Computed values

Formula  Symmetry  Theory  Shear modulus (Hill average) [GPa]  Young's modulus (Hill average) [GPa]  Poisson's ratio (Hill average)  Longitudinal speed of sound in a polycrystal [km/s]  Transverse speed of sound in a polycrystal [km/s]  Elastic Debye temperature [K]
Pt₇Ta  C2/m  SevenNet-l3i5 (machine-learned potential)  58.13  161.7  0.391  4.006  1.698  227.2